Within r2SCAN+U, CaGa2O4 (#227) is found to have a shear modulus of 41.8 GPa and an E of 116 GPa. Within r2SCAN meta-GGA, V2MoFe2Be18 (#227) is found to have a mass density of 3.60 g/cm3, an energy relative to competing phases of 183 meV per atom, a cohesion energy of 4.05 eV atom⁻¹ and a Fermi-level density of states of 0.31 per eV per atom. V2F9 (#148) was studied in r2SCAN+U (remark: the magnetic order is undecided), where its maximum local magnetic moment equals 1.51 Bohr magnetons and its volume magnetization μ0M equals 0.06 T. Within r2SCAN meta-GGA, PtRhO4 (#14) (remark: the magnetic order is undecided) is found to have a total magnetic moment per atom of 0.17 μB/atom. Br2O5 (#14) was studied in r2SCAN+rVV10, where its atomic volume equals 15.7 Å3/atom. infinite-layer EuNiO2 was studied in r2SCAN meta-GGA, where its shear modulus equals 81 GPa and its E equals 207 GPa. MgCN2 (#166) (compare: mixture) was studied in RPBE, where its volume calculated with the RPBE functional equals 11.63 Å3/atom and its RPBE formation energy equals -0.493 eV atom⁻¹. As measured, it has a formation enthalpy of -60.3 kcal/mol, or -0.654 eV/atom (298 K). Within r2SCAN+rVV10, RbSc2SbS5 (#12) is found to have a mass density of 3.37 g/cm3, an energy relative to competing phases of 33 meV per atom and a cohesion energy of 4.65 eV atom⁻¹.